According to r²SCAN, LaYMgAl (P4mm) (on the lattice of LaYAgAl) has a calculated band gap of 0.00 eV. According to HISS, SrLaPd2As2 (Imm2) has a calculated band gap of 0.00 eV. According to HSE, Ba2Al2O5 (P4/mmm) (at 20 GPa) has a calculated band gap of 2.61 eV. According to DFT-LDA, SbBSe (R-3m) (+4.5% biaxial strain parallel to (0001), zero out-of-plane strain) has a calculated band gap of 0.00 eV.